At the HSE06 hybrid DFT level, a Si vacancy with added 3 H near the interface of nitrided SiO2 on 4H-SiC(11-20) (depth 2.2 Å in 4H-SiC, interface 1) (remark: one site in one model; one charge is only metastable; the defect moves or rebonds away from this site; includes a wider rearrangement of the stack; its depth differs with its charge; this method missed its lab check) shows an ε(+3/+1) − E_VBM, 4H-SiC of -0.34 eV and an ε(+2/+1) − E_VBM, 4H-SiC of -1.18 eV.